[transition-state theory on rev-vdW-DF2//r²SCAN+rVV10 (no better than guessing on published processes)] bare W(110) versus amorphous SiO2 with 4.1 OH per nm², initial uptake of (tert-butylimido)tris(dimethylamido)tantalum after the inhibitor aniline (100 Pa; a layer with a one-molecule gap in each cell wherever it stays), precursor at 10 Pa (remark: this method missed its lab check on sticking probabilities; first steps on ideal surfaces, not a film's selectivity; one patch of a glass that a learned potential made; the slab has a lower form; this approach missed its lab check on selectivity; uptake on W(110) may be too high): log10 of the W(110)/SiO2 uptake rate ratio at 150 °C = 0.0